Simulation summary

## V2O3F3 (space group P1)
r2SCAN+U shifted to the HSE06 gap results
RI at 589 nm (vibration direction 34° from a): 1.98
refractive index at 589 nm in a direction 13° from the b axis: 2.02
n(589 nm) at 33° from c: 2.19

## monoclinic K<sub>2</sub>PbMnCl<sub>6</sub> (space group C2/m)
r2SCAN+U+rVV10 shifted to the HSE06 gap results
refractive index n along [010] at λ = 589 nm: 1.85
RI at 589 nm (vibration direction 3° from a): 1.85
principal refractive index at 589 nm (axis nearly normal to the ab plane): 1.88

## hexagonal Ba<sub>2</sub>(NO<sub>3</sub>)(OH)<sub>3</sub> (space group P-62m)
r2SCAN shifted to the HSE06 gap results
ordinary refractive index at 589 nm: 1.71
refractive index for 589 nm light polarised parallel to the c-axis: 1.61

## Na2UI6 (space group R-3)
r2SCAN+rVV10 shifted to the HSE06 gap results
ordinary refractive index at 589 nm: 2.02
refractive index for 589 nm light polarised parallel to the c-axis: 2.03

## Tl2PaBr4Cl2 (space group C2/m)
r2SCAN+rVV10 shifted to the HSE06 gap results
RI at 589 nm (vibration direction 49° from a): 1.97
refractive index n along [010] at λ = 589 nm: 1.98
n(589 nm) at 11° from c: 2.01

## triclinic Sr<sub>8</sub>Ga<sub>16</sub>S<sub>31</sub> (space group P1)
r2SCAN shifted to the HSE06 gap results
refractive index n for 589 nm light polarised normal to (001): 2.25
refractive index at 589 nm in a direction 8° from the b axis: 2.36
RI at 589 nm (vibration direction 37° from a): 2.47

## tetragonal Zr<sub>2</sub>ON<sub>2</sub> (space group I4/mmm)
r2SCAN shifted to the HSE06 gap results
ordinary refractive index at 589 nm: 2.47
refractive index for 589 nm light polarised parallel to the c-axis: 2.12

## monoclinic Tl<sub>3</sub>YSc<sub>2</sub>Te<sub>6</sub> (space group C2/m)
r2SCAN+rVV10 shifted to the HSE06 gap results
principal refractive index at 589 nm (axis nearly normal to the ab plane): 3.80
refractive index n along [010] at λ = 589 nm: 3.84
RI at 589 nm (vibration direction 7° from a): 3.84